Simulation summary

Crystal & Space group & Case & Theory & Remark & Energy of formation [eV] \\
\hline
cubic SnRu$_2$Zr & No. 225 & neutral missing Sn atom (v$_{\mathrm{Sn}}$), 32-atom cell, from the pure elements & rev-vdW-DF2 & doubtful: it includes the strain energy of another functional's geometry & 5.16 \\
orthorhombic WTiSi & No. 62 & neutral missing Ti atom (v$_{\mathrm{Ti}}$), 24-atom cell, from the pure elements & DFT (PBEsol) & - & 3.78 \\
trigonal AlCoRhRu & No. 156 & neutral Al-on-Rh antisite (Al$_{\mathrm{Rh}}$), 36-atom cell, from the pure elements & DFT (PBEsol) & - & -0.30 \\
triclinic ZnTi$_8$Sb$_2$ & No. 2 & neutral missing Ti atom (v$_{\mathrm{Ti}}$) (site 3 of 4), 33-atom cell, from the pure elements & MS-PBEl & doubtful: it includes the strain energy of another functional's geometry & 1.64 \\